DFT results

Crystal & System & Method & Remark & Result \\
\hline
Si(111) with every top Si atom bearing a single H & etch step F2(g) → F (on its neighbour Si and a further Si) + F (on the site's own Si), with the surface's Si-Si parted (the first reaction of F2 near the Si-Si back bond of (*Si)3SiH), surface unit cell of 1.15 nm² & r²SCAN+rVV10 & - & zero-point correction to ΔE$_{r}$, infinitely separated reactants to product 0.06 eV \\
otherwise H-passivated 4H-SiC(0001) & reaction SiHCl3(g) → SiHCl2* + Cl* (dissociative adsorption) at two neighbouring top atoms (bare Si and bare Si), surface cell area 0.98 nm² & r²SCAN+rVV10 & its electronic state is in doubt & change in the product's energy relative to the separated reactants on including ZPE 0.04 eV \\